Calculated properties

* PbCe2ThGe4O16 in C2, (010) surface plane, on: anion: DFT-r2SCAN adsorption energy E$_{ads}$ of CH$_3$ on a surface anion -0.71 eV